DFT results

The reaction Ru(tmm)(CO)3 → Ru(tmm)(CO)2* + CO (Ru(tmm)(CO)3 = tricarbonyl(trimethylenemethane)ruthenium) at a full inhibitor layer of CF3COOH (bound by CF3COOH + NH2* → C2O2F3* + NH3; 3.4 per nm²) on amorphous Si₃N₄, surface groups: 4.3 NH₂/nm² + 4.3 NH/nm² (supercell area 1.16 nm², p_gas = 10 Pa) was studied in transition-state theory on r2SCAN+rVV10 (remark: not checked against measurements; its edge-sharing tetrahedra may be unusually reactive; one patch of a glass that a learned potential made; the slab has a lower form; with estimated vibrations), where its log10(ν / s⁻¹) of the reaction out of the adsorbed state at 250 °C equals 13.5 and its common logarithm of the forward reaction rate coefficient (per second, from the adsorbed state) at 250 °C equals -7.7.
The reaction HfCl4 → HfCl3* + Cl* at a full inhibitor layer of benzenethiol (bound by PhSH + OH* → C6H5S* + H2O; 4.2 per nm²) on a-HfO₂ with a surface OH coverage of 6.7 per nm² (supercell area 1.19 nm², p_gas = 10 Pa) was studied in transition-state theory on r2SCAN+rVV10 (remark: not checked against measurements; one patch of a glass that a learned potential made; with estimated vibrations), where its log10(ν / s⁻¹) of the reaction out of the adsorbed state at 250 °C equals 12.8 and its common logarithm of the forward reaction rate coefficient (per second, from the adsorbed state) at 250 °C equals 3.2.
The reaction Hf(OiPr)4 → Hf(OiPr)3* + OiPr* (Hf(OiPr)4 = tetraisopropoxohafnium) at a full inhibitor layer of (dimethylamino)trimethylsilane (bound by SiMe3(NMe2) → SiC5H14N* + ½ H2; 2.0 per nm²) on bare (110) face of tungsten (supercell area 1.48 nm², p_gas = 10 Pa) was studied in transition-state theory on r2SCAN+rVV10 (remark: not checked against measurements; the inhibitors move aside, over an unknown barrier; with estimated vibrations), where its log10(ν / s⁻¹) of the reaction out of the adsorbed state at 250 °C equals 10.3 and its common logarithm of the forward reaction rate coefficient (per second, from the adsorbed state) at 250 °C equals -18.0.
The reaction [C6H5N]H* + MoO2Cl2 → [C6H5N]MoO2Cl* + HCl at a full inhibitor layer of aniline (bound by aniline + OH* → C6H6N* + H2O; 3.4 per nm²) on amorphous SiO2 with 4.1 OH per nm² (1.45 nm² cell, gas at 10 Pa) was studied in transition-state theory on r2SCAN+rVV10 (remark: not checked against measurements; one patch of a glass that a learned potential made; the slab has a lower form; with estimated vibrations), where its log10(ν / s⁻¹) of the reaction out of the adsorbed state at 400 °C equals 12.4 and its common logarithm of the forward reaction rate coefficient (per second, from the adsorbed state) at 400 °C equals -0.2.
The reaction [C5H14NSi]* + RuCp2 → C5H5* + [C5H14NSi]Ru(C5H5)* (RuCp2 = bis(cyclopentadienyl)ruthenium) at a full inhibitor layer of (dimethylamino)trimethylsilane (bound by SiMe3(NMe2) → SiC5H14N* + ½ H2; 1.9 per nm²) on bare (0001) face of ruthenium (supercell area 1.57 nm², p_gas = 10 Pa) was studied in transition-state theory on r2SCAN+rVV10 (remark: not checked against measurements; from a constrained structure, not a true saddle; with estimated vibrations), where its log10(ν / s⁻¹) of the reaction out of the adsorbed state at 250 °C equals 12.1 and its common logarithm of the forward reaction rate coefficient (per second, from the adsorbed state) at 250 °C equals -18.7.
Within transition-state theory on r2SCAN+rVV10, the reaction Mo(C6H6)2 → Mo(C6H6)* + C6H6 on a-Ta₂O₅ with a surface OH coverage of 4.7 per nm² (supercell area 1.27 nm², p_gas = 10 Pa) (remark: this method missed its lab check on sticking probabilities; a lower path may exist; a structure isn't fully relaxed; one patch of a glass that a learned potential made; the products lie above the transition state; the slab has a lower form; with estimated vibrations) is found to have a log10(ν / s⁻¹) of the reaction out of the adsorbed state at 250 °C of 11.9 and a common logarithm of the forward reaction rate coefficient (per second, from the adsorbed state) at 250 °C of -5.7.
Within transition-state theory on r2SCAN+rVV10, the reaction MoCl5 → MoCl4* + Cl* at a full inhibitor layer of acetic acid (bound by AcOH + OH* → C2H3O2* + H2O; 5.4 per nm²) on a-Al₂O₃ with a surface OH coverage of 7.2 per nm² (supercell area 1.11 nm², p_gas = 10 Pa) (remark: not checked against measurements; from a constrained structure, not a true saddle; one patch of a glass that a learned potential made; the reference layer relaxed to a lower form; the slab has a lower form; with estimated vibrations) is found to have a log10(ν / s⁻¹) of the reaction out of the adsorbed state at 400 °C of 13.2 and a common logarithm of the forward reaction rate coefficient (per second, from the adsorbed state) at 400 °C of -16.6.
The reaction [C2H5O]* + Ru(EtCp)2 → EtCp* + [C2H5O]Ru(EtCp) (Ru(EtCp)2 = bis(ethylcyclopentadienyl)ruthenium) at a full inhibitor layer of ethanol (bound by EtOH → C2H5O* + ½ H2; 5.9 per nm²), less one molecule per cell, on bare Mo(110) (1.54 nm² cell, gas at 10 Pa) was studied in transition-state theory on r2SCAN+rVV10 (remark: not checked against measurements; a lower path may exist; from a constrained structure, not a true saddle; the reference layer relaxed to a lower form; with estimated vibrations), where its log10(ν / s⁻¹) of the reaction out of the adsorbed state at 250 °C equals 12.9 and its common logarithm of the forward reaction rate coefficient (per second, from the adsorbed state) at 250 °C equals -27.3.
The reaction iPrOH → C3H7O* + H* (by C-H scission; iPrOH = isopropanol) on bare (111) face of copper (supercell area 0.88 nm², p_gas = 10 Pa) was studied in transition-state theory on r2SCAN+rVV10 (remark: this method missed its lab check on sticking probabilities; a structure isn't fully relaxed; with estimated vibrations), where its log10(ν / s⁻¹) of the reaction out of the adsorbed state at 250 °C equals 12.8 and its common logarithm of the forward reaction rate coefficient (per second, from the adsorbed state) at 250 °C equals 1.5.
The reaction Hf(NMe2)4 → C8H23HfN4* + H* (by C-H scission; Hf(NMe2)4 = tetrakis(dimethylamido)hafnium) at a full inhibitor layer of (dimethylamino)trimethylsilane (bound by SiMe3(NMe2) + H* → SiC3H9* + C2H7N; 2.5 per nm²) on disordered RuO₂ adlayer on Ru(0001) with surface OH coverage of 3.8 per nm² (model of native RuOx on Ru) (supercell area 1.57 nm², p_gas = 10 Pa) was studied in transition-state theory on r2SCAN+rVV10 (remark: not checked against measurements; one patch of a glass that a learned potential made; with estimated vibrations), where its log10(ν / s⁻¹) of the reaction out of the adsorbed state at 250 °C equals 10.0 and its common logarithm of the forward reaction rate coefficient (per second, from the adsorbed state) at 250 °C equals -1.1.
The reaction Hf(NEtMe)4 → Hf(NEtMe)3* + NEtMe* (with further changes of bonds; Hf(NEtMe)4 = tetrakis(ethylmethylamido)hafnium) on Cu₂O(100) with 5.6 bridging OH/nm² (model of native copper oxide) (supercell area 1.43 nm², p_gas = 10 Pa) was studied in transition-state theory on r2SCAN+rVV10 (remark: this method missed its lab check on sticking probabilities; a higher saddle may lie on the way; an unconfirmed saddle; from a constrained structure, not a true saddle; with estimated vibrations), where its log10(ν / s⁻¹) of the reaction out of the adsorbed state at 250 °C equals 12.3 and its common logarithm of the forward reaction rate coefficient (per second, from the adsorbed state) at 250 °C equals 7.9.
Within transition-state theory on r2SCAN+rVV10, the reaction InCp → C5H4In* + H* (by C-H scission, on the surface's metal atoms; InCp = (cyclopentadienyl)indium) on bare TiN(100) (1.16 nm² cell, gas at 10 Pa) (remark: this method missed its lab check on sticking probabilities; its electronic state is in doubt; with estimated vibrations) is found to have a log10(ν / s⁻¹) of the reaction out of the adsorbed state at 250 °C of 12.4 and a common logarithm of the forward reaction rate coefficient (per second, from the adsorbed state) at 250 °C of -1.5.
The reaction Ge2H6 → GeH3* + GeH3* (opening one of the surface's Si-Ge bonds) on Si₀.₅Ge₀.₅(100)-2×1 surface with one hydrogen atom bonded to each end of every dimer (supercell area 1.22 nm², p_gas = 10 Pa) was studied in transition-state theory on r2SCAN+rVV10 (remark: this method missed its lab check on sticking probabilities; a lower path may exist; one random arrangement of the alloy; with estimated vibrations), where its log10(ν / s⁻¹) of the reaction out of the adsorbed state at 250 °C equals 12.4 and its common logarithm of the forward reaction rate coefficient (per second, from the adsorbed state) at 250 °C equals -10.9.
The reaction HfCl4 → HfCl3* + Cl* at a full inhibitor layer of aniline (bound by aniline → C6H6N* + H*; 4.5 per nm²), less one molecule per cell, on bare C54 TiSi₂(001) surface (supercell area 1.57 nm², p_gas = 10 Pa) was studied in transition-state theory on r2SCAN+rVV10 (remark: not checked against measurements; from a constrained structure, not a true saddle; the inhibitors move aside, over an unknown barrier; the slab has a lower form; the top may be a constrained point on the way into the layer; with estimated vibrations), where its log10(ν / s⁻¹) of the reaction out of the adsorbed state at 250 °C equals 13.2 and its common logarithm of the forward reaction rate coefficient (per second, from the adsorbed state) at 250 °C equals 4.4.
Within transition-state theory on r2SCAN+rVV10, the reaction O-H* + HfCpCl3 → O-HfCl3* + CpH (HfCpCl3 = trichloro(cyclopentadienyl)hafnium) on amorphous MoO₃ with 4.1 × 10¹⁴ OH/cm² (model of Mo native oxide) (supercell area 1.46 nm², p_gas = 10 Pa) (remark: this method missed its lab check on sticking probabilities; one patch of a glass that a learned potential made; with estimated vibrations) is found to have a log10(ν / s⁻¹) of the reaction out of the adsorbed state at 250 °C of 12.4 and a common logarithm of the forward reaction rate coefficient (per second, from the adsorbed state) at 250 °C of -1.2.
The reaction [C5H5N]H* + HfCl4 → [C5H5N]HfCl3* + HCl at a full inhibitor layer of pyridine (bound by pyridine + H* → C5H6N*; 1.4 per nm²), less one molecule per cell, on a-TiO₂ with a surface OH coverage of 4.1 per nm² (supercell area 1.46 nm², p_gas = 10 Pa) was studied in transition-state theory on r2SCAN+rVV10 (remark: not checked against measurements; one patch of a glass that a learned potential made; with estimated vibrations), where its log10(ν / s⁻¹) of the reaction out of the adsorbed state at 250 °C equals 13.1 and its common logarithm of the forward reaction rate coefficient (per second, from the adsorbed state) at 250 °C equals -14.7.
The reaction Hf(MeCp)2Me2 → Hf(MeCp)2Me* + Me* (Hf(MeCp)2Me2 = dimethylbis(methylcyclopentadienyl)hafnium) on hydroxylated monoclinic ZrO₂(1̄11) facet bearing 4.5 bridging OH groups per square nanometer (supercell area 1.33 nm², p_gas = 10 Pa) was studied in transition-state theory on r2SCAN+rVV10 (remark: this method missed its lab check on sticking probabilities; with estimated vibrations), where its log10(ν / s⁻¹) of the reaction out of the adsorbed state at 250 °C equals 12.1 and its common logarithm of the forward reaction rate coefficient (per second, from the adsorbed state) at 250 °C equals 5.8.
The reaction Ru(tmm)(CO)3 → Ru(tmm)(CO)2* + CO (Ru(tmm)(CO)3 = tricarbonyl(trimethylenemethane)ruthenium) at a full inhibitor layer of acetic acid (bound by AcOH + OH* → C2H3O2* + H2O; 5.7 per nm²) on w-CoO(0001) with a bridging OH density of 5.7 × 10¹⁴ cm⁻² (Co native oxide model) (supercell area 1.40 nm², p_gas = 10 Pa) was studied in transition-state theory on r2SCAN+rVV10 (remark: not checked against measurements; from a constrained structure, not a true saddle; with estimated vibrations), where its log10(ν / s⁻¹) of the reaction out of the adsorbed state at 250 °C equals 13.0 and its common logarithm of the forward reaction rate coefficient (per second, from the adsorbed state) at 250 °C equals -37.5.